First-principles data

r²SCAN gives tetragonal IrRh3Ni2 in P4/mmm, No. 123 an E_f of 0.03 eV per atom.
r²SCAN predicts that tetragonal Al2FeSe4 in I-4, No. 82 has an E_f of -0.82 eV per atom.
r²SCAN+U gives orthorhombic NpO5P in Pnma, No. 62 an E_f of -2.87 eV per atom.
r²SCAN+rVV10 gives tetragonal Cu2KRb2Br7 in I4/mmm, No. 139 an E_f of -1.20 eV per atom.
r²SCAN gives hexagonal AlCu2Ca in P63/mmc, No. 194 an E_f of -0.28 eV per atom.
r²SCAN predicts that tetragonal SnHf2Sb3 in P-4m2, No. 115 has an E_f of -0.41 eV per atom.
r²SCAN gives GaTi4N2S in P-6m2 an E_f of -1.52 eV per atom.
r²SCAN gives monoclinic Ti4BiS8 in C2, No. 5 an E_f of -1.33 eV per atom.